crystal; symmetry; method; modulus of elasticity in shear [GPa]; Young's modulus (Y) [GPa]
AgCu2PSe4; I-42m; DFT (r2SCAN); 20; 54